First-principles data

We ran LDA (VWN) on ScGe2 (space group Cmcm) and found that its density of states within about 0.2 eV of the Fermi level is 0.420 states/eV per atom.

When SrIr<sub>2</sub>As<sub>2</sub> (space group I4/mmm) is calculated with DFT-PBEsol, the density of states within about 0.2 eV of the Fermi level is 0.416 states/eV per atom, the shear modulus (Hill average) is 25.97 GPa, the Young's modulus (Hill average) is 71.76 GPa, the elastic constant C11 is 206.2 GPa, the elastic constant C12 is 97.31 GPa and the elastic constant C13 is 63.57 GPa.

We ran DFT-HSE06 on TiPtCu (space group P4/nmm) and found that its density of states within about 0.2 eV of the Fermi level is 0.269 states/eV per atom.

When HfZrCo<sub>4</sub> (space group F-43m) is calculated with DFT-HSE06, the density of states within about 0.2 eV of the Fermi level is 0.723 states/eV per atom.

We ran DFT-r2SCAN on NbP2 (space group Immm) and found that its density of states within about 0.2 eV of the Fermi level is 0.146 states/eV per atom, its Drude plasma energy (mean over directions) is 1.925 eV and its resistivity times mean free path, ρλ (mean over directions) is 58.43 10⁻¹⁶ Ω m².

We ran DFT-HSE06 on BaAgGa<sub>3</sub> (space group I-4m2) (keeping the BaMgGa<sub>3</sub> lattice) and found that its density of states within about 0.2 eV of the Fermi level is 0.359 states/eV per atom.

We ran DFT-r2SCAN on Sr<sub>2</sub>TiNbO<sub>6</sub> (space group I4/m) and found that its density of states within about 0.2 eV of the Fermi level is 0.220 states/eV per atom.

When CdAu<sub>2</sub>Sn (space group Pm) (keeping the MgAu<sub>2</sub>Sn lattice) is calculated with DFT-PBEsol, the density of states within about 0.2 eV of the Fermi level is 0.305 states/eV per atom, the mean Fermi velocity is 9.460 10⁵ m/s, the Drude plasma energy (mean over directions) is 6.921 eV and the resistivity times mean free path, ρλ (mean over directions) is 11.33 10⁻¹⁶ Ω m².

We ran DFT-r2SCAN on HfTi<sub>3</sub>CN (space group Amm2) and found that its density of states within about 0.2 eV of the Fermi level is 0.512 states/eV per atom.

When TaW<sub>4</sub> (space group I4/mmm) is calculated with DFT-r2SCAN, the density of states within about 0.2 eV of the Fermi level is 0.313 states/eV per atom, the Drude plasma energy (mean over directions) is 5.923 eV, the Drude plasma energy (in the basal plane) is 6.004 eV, the Drude plasma energy (along c) is 5.760 eV, the resistivity times mean free path, ρλ (mean over directions) is 12.94 10⁻¹⁶ Ω m² and the resistivity times mean free path, ρλ (in the basal plane) is 12.59 10⁻¹⁶ Ω m².

We ran DFT-r2SCAN on SnSi<sub>3</sub> (space group P2/m) (keeping the GeSi<sub>3</sub> lattice) and found that its density of states within about 0.2 eV of the Fermi level is 0.045 states/eV per atom.

We ran rVV10 on LaRhAs (space group I4<sub>1</sub>md) ((001) in-plane biaxial strain of -2.25%) and found that its density of states within about 0.2 eV of the Fermi level is 0.521 states/eV per atom.

When YScTe (space group P4/nmm) is calculated with DFT (LDA) (remark: doubtful: the average over energy may be far from the value at the Fermi level itself, and can even change the other way), the density of states within about 0.2 eV of the Fermi level is 0.885 states/eV per atom.

When CaRhGeSi2 (space group I4mm) is calculated with DFT-r2SCAN, the density of states within about 0.2 eV of the Fermi level is 0.356 states/eV per atom, the Drude plasma energy (mean over directions) is 4.297 eV, the Drude plasma energy (in the basal plane) is 4.228 eV, the Drude plasma energy (along c) is 4.430 eV, the resistivity times mean free path, ρλ (mean over directions) is 16.59 10⁻¹⁶ Ω m² and the resistivity times mean free path, ρλ (in the basal plane) is 16.59 10⁻¹⁶ Ω m².

When Ag2Al3 (space group P-3m1) is calculated with DFT-PBEsol, the density of states within about 0.2 eV of the Fermi level is 0.312 states/eV per atom.

When AgGaZn<sub>5</sub> (space group P4/mmm) is calculated with HISS+SOC (remark: doubtful), the density of states within about 0.2 eV of the Fermi level is 0.263 states/eV per atom.

When TaInS<sub>2</sub> (space group P-6m2) is calculated with LDA (VWN), the density of states within about 0.2 eV of the Fermi level is 0.347 states/eV per atom and the mean Fermi velocity is 5.017 10⁵ m/s.

When Zr<sub>4</sub>Au (space group I4/mmm) is calculated with BLYP, the density of states within about 0.2 eV of the Fermi level is 1.000 states/eV per atom.

We ran MS-PBEl on CuAl (space group P4/mmm) and found that its density of states within about 0.2 eV of the Fermi level is 0.279 states/eV per atom and its mean Fermi velocity is 9.464 10⁵ m/s.

We ran r2SCAN+SOC on PtPd2Cd (space group P4/mmm) and found that its density of states within about 0.2 eV of the Fermi level is 0.809 states/eV per atom and its mean Fermi velocity is 3.778 10⁵ m/s.

We ran AM05 on ZrMoP (space group P-62m) and found that its density of states within about 0.2 eV of the Fermi level is 0.424 states/eV per atom.

When Mo<sub>6</sub>AlGe (space group Pm-3) is calculated with HISS, the density of states within about 0.2 eV of the Fermi level is 0.424 states/eV per atom.

We ran r2SCAN+rVV10+SOC on BaAuZn<sub>2</sub>Ga (space group I4mm) and found that its density of states within about 0.2 eV of the Fermi level is 0.484 states/eV per atom.

When LuAu<sub>4</sub>Sn (space group P6/mmm) is calculated with TASK, the density of states within about 0.2 eV of the Fermi level is 0.352 states/eV per atom.